Computed values

NiPd2Fe (#10) by EAM (force field) → minimum optical phonon frequency ω_min at the Γ point (imaginary modes negative) 76.07 1/cm
Ni14PtFe (#38) by EAM (force field) → minimum optical phonon frequency ω_min at the Γ point (imaginary modes negative) 80.87 1/cm
ZnHg2Cd3S6 (#156) by r2SCAN meta-GGA → minimum optical phonon frequency ω_min at the Γ point (imaginary modes negative) 20.62 1/cm
La4AsSe3 (#166) by PET-OMat-S (machine-learned potential) → minimum optical phonon frequency ω_min at the Γ point (imaginary modes negative) 59.99 1/cm